At the HSE06 on r2SCAN geometries level, an O atom (bonded to 4 Zn; 2.87 Å from the defect) at an O vacancy holding one H (charge -1; as H on metal; the missing O was bonded to 2 In and 2 Zn; nearest metals Zn at 1.9 Å, In at 2.0 Å, In at 2.5 Å, Zn at 2.8 Å and In at 3.5 Å) in InGaZnO4 quenched into the amorphous state at 270 K ps⁻¹ (remark: such values missed their lab check; a learned potential made the glass; metals trap two of the electrons, and in HSE06 such forms are almost never as stable as charge +1; includes a lasting rearrangement of the glass) shows a quadrupole coupling C_Q of ¹⁷O of 0.61 MHz.